Calculated properties

Within MACE-MPA-0 (machine-learned potential), neutral O_{i} in tetragonal HfGeO4 (I4_1/a) (24-atom host supercell, chemical potentials taken from the elemental phases) is found to have a formation energy of 2.6 eV.
Within PW91, a neutral N vacancy in layered hexagonal AlN (P63/mmc) (32-atom cell, N-rich) (remark: doubtful: it includes the strain energy of another functional's geometry) is found to have a formation energy of 5.8 eV.
A neutral La interstitial in LaPb3 (P4/mmm) (under +1% of biaxial strain in the (001) plane, 32-atom cell, La-rich) was studied in DFT-LDA (remark: doubtful: it includes the strain energy of another functional's geometry), where its formation energy equals 0.9 eV.
Neutral Vac_{Pb} (site 1 of 2) in tetragonal MgGePb2N4 (I-4) (32-atom host supercell, chemical potentials taken from the elemental phases) was studied in PET-OMat-S (machine-learned potential), where its formation energy equals 1.9 eV.
Neutral H_{i} in rhombohedral MnS (R-3m) (28-atom supercell, Mn-rich conditions) was studied in DFT-LDA (remark: doubtful: it includes the strain energy of another functional's geometry), where its formation energy equals 1.0 eV.
Neutral Vac_{Nb} (next to 6 P) in orthorhombic Nb3TaAsP3 (Pmm2) (32-atom host supercell, chemical potentials taken from the elemental phases) was studied in SevenNet-l3i5 (machine-learned potential), where its formation energy equals 3.0 eV.
Neutral Si_{Ge} in cubic SnSi3Ge4 (P-43m) (32-atom host supercell, chemical potentials taken from the elemental phases) was studied in r2SCAN meta-GGA, where its formation energy equals 0.0 eV.
Neutral Vac_{Ba} in orthorhombic perovskite ZrBaS3 (40-atom host supercell, chemical potentials taken from the elemental phases) was studied in DFT (PBEsol), where its formation energy equals 7.0 eV.
Within DFT (PBE), neutral Vac_{N} in γ-Sn3N4 (28-atom supercell, Sn-rich conditions) is found to have a formation energy of 1.4 eV.
Within PBEsol+D3, neutral Si_{Sn} (site 1 of 2) in monoclinic Sn2Si3C5 (Cm) (30-atom host supercell, chemical potentials taken from the elemental phases) (remark: doubtful: it includes the strain energy of another functional's geometry) is found to have a formation energy of -2.0 eV.
Neutral Vac_{C} (next to 3 Ta and 3 Zr) in trigonal Ta2ZrC3 (P-3m1) (24-atom host supercell, chemical potentials taken from the elemental phases) was studied in PET-MAD-S 1.6 (machine-learned potential), where its formation energy equals 1.3 eV.
Within PET-OMat-S (machine-learned potential), neutral Sb_{Ga} in orthorhombic AlGaPSb (Pmm2) (32-atom host supercell, chemical potentials taken from the elemental phases) is found to have a formation energy of 1.6 eV.
Neutral Vac_{Ge} (next to 3 Pd and 6 Ti) in trigonal PdTiGe (P31m) (27-atom host supercell, chemical potentials taken from the elemental phases) was studied in r2SCAN meta-GGA, where its formation energy equals 3.0 eV.
Within r2SCAN+SOC, neutral Vac_{N} in rhombohedral Hf4C3N (R-3m) (32-atom host supercell, chemical potentials taken from the elemental phases) (remark: doubtful: it includes the strain energy of another functional's geometry) is found to have a formation energy of 3.7 eV.
Within optB88-vdW, neutral Vac_{Hf} in tetragonal Zr3HfO8 (P-4m2) (48-atom host supercell, chemical potentials taken from the elemental phases) (remark: doubtful: it includes the strain energy of another functional's geometry) is found to have a formation energy of 16.7 eV.
Within PET-OMat-S (machine-learned potential), neutral Vac_{Ge} (site 1 of 9) in monoclinic Ge9Si (Cm) (30-atom supercell, Si-rich conditions) is found to have a formation energy of 2.4 eV.
Within DFT (PBE), neutral Vac_{Se} in monoclinic GaCuSSe (Cc) (biaxial ε∥ = +0.75% on (001) ≡ {001}_tet, 32 atoms/cell, μi from the pure elements) is found to have a formation energy of 2.3 eV.
Within revPBE, neutral W_{Zr} in cubic W4ZrHf (F-43m) (24-atom host supercell, chemical potentials taken from the elemental phases) (remark: doubtful: it includes the strain energy of another functional's geometry) is found to have a formation energy of 1.6 eV.
Within DFT (PBE), a neutral Zn vacancy (site 1 of 3) in Zn3SeTe2 (Cmc21) (24-atom cell, from the pure elements) is found to have a formation energy of 2.3 eV.
Within r2SCAN+rVV10, neutral Mn_{Se} in orthorhombic MnSeO4 (Cmcm) (36-atom host supercell, chemical potentials taken from the elemental phases) (remark: not the ground state; doubtful: it includes the strain energy of another functional's geometry) is found to have a formation energy of -2.9 eV.
Within SevenNet-l3i5+D3(BJ) (machine-learned potential), neutral Vac_{O} in tetragonal CdO (P4_2/mnm) (32-atom supercell, O-rich conditions) is found to have a formation energy of 2.7 eV.
Neutral Vac_{Sb} in cubic Pa3Sb4 (I-43d) (28-atom supercell, Sb-rich conditions) was studied in r2SCAN meta-GGA, where its formation energy equals 3.0 eV.
Within DFT (PBE), neutral B_{i} in hexagonal TiHfN2 (P-6m2) (36-atom host supercell, chemical potentials taken from the elemental phases) is found to have a formation energy of 4.2 eV.
A neutral Cu interstitial in NaYS2 (R-3m) (28-atom cell, from the pure elements) was studied in DFT (PBEsol), where its formation energy equals 1.8 eV.
Within r2SCAN meta-GGA, neutral Vac_{Cu} in 2H-CuGaO2 (P6_3/mmc) (32-atom host supercell, chemical potentials taken from the elemental phases) is found to have a formation energy of 1.2 eV.
Neutral Vac_{Zr} in hexagonal MoZrN2 (P-6m2) (32-atom host supercell, chemical potentials taken from the elemental phases) was studied in SevenNet-l3i5 (machine-learned potential), where its formation energy equals 2.8 eV.
Within rSCAN, neutral Vac_{Mg} (site 2 of 3) in monoclinic ZnMg5O6 (P2/m) (24-atom host supercell, chemical potentials taken from the elemental phases) (remark: doubtful: it includes the strain energy of another functional's geometry) is found to have a formation energy of 9.1 eV.
Within DFT (PBEsol), a neutral N vacancy (site 4 of 4) in Ge3Si3N8 (C2) (28-atom cell, from the pure elements) (remark: doubtful) is found to have a formation energy of 4.1 eV.
Neutral Vac_{Al} in tetragonal AlZr2 (I4/mcm) (-0.8% biaxial (001) strain, 24-atom supercell, Zr-rich conditions) was studied in DFT (PBE) (remark: doubtful: it includes the strain energy of another functional's geometry), where its formation energy equals 1.1 eV.
A neutral Cl vacancy in ReNCl4 (I4) (24-atom cell, from the pure elements) was studied in rev-vdW-DF2, where its formation energy equals 1.6 eV.
Within PET-OMat-S (machine-learned potential), a neutral Cd vacancy in CdInGaO4 (Imma) (28-atom cell, from the pure elements) is found to have a formation energy of 5.1 eV.
Within MACE-MPA-0 (machine-learned potential), neutral Ta_{Mo} in hexagonal MoTaS4 (P-6m2) (24-atom host supercell, chemical potentials taken from the elemental phases) (remark: doubtful: it includes the strain energy of another functional's geometry) is found to have a formation energy of -0.6 eV.